DFT results

CdBeTiSe4 (I-4) by r2SCAN meta-GGA -> median energy of the optical transitions 4.018 eV